1. bare monoclinic HfO2(-111), surface Hf atom (bonded to 6 O, and to C of the adsorbate; 0.9 Å below the adsorbate-free surface's top heavy atom; one of 2 alike) beside the adsorbed product of the step CCTBA → CO* + C11H10Co2O5* (CCTBA dissociates at its Co-C bond), coverage 0.76 per nm²: r2SCAN ΔSCF on r2SCAN+rVV10 geometries (remark: its lab check passed, but had no case like this; the product may have lower forms; less sure for a transition metal in a compound) initial-state component of the Hf 4f7/2 binding energy shift with respect to the substrate line -0.07 eV